Computed values

According to GGA-PBEsol, Y2TeS (space group R3m) (remark: without LO-TO splitting) has a highest zone-center phonon frequency of 314 cm⁻¹. At the SevenNet-l3i5+D3(BJ) (machine-learned potential) level, SbBr3 (space group P-1) (at 4 GPa) (remark: without LO-TO splitting) shows a highest zone-center phonon frequency of 194 cm⁻¹.